With PBEsol (partly with r²SCAN force constants) + T-matrix and Boltzmann transport, we obtain for N-site O (O_N) in w-AlN (defect charge -1, O in a relaxed off-site position, scattering by free carriers excluded, 1e20 defects per cm³, mean over crystal directions) (remark: the same calculation in r2SCAN missed its lab check on dopants that give free carriers; the defect's scattering is probably a little low) a lattice thermal conductivity (LTC) at T = 200 K of 145 W/m-K, a lattice thermal conductivity (LTC) at T = 400 K of 92.7 W/m-K and a lattice thermal conductivity (LTC) at T = 600 K of 68.9 W/m-K.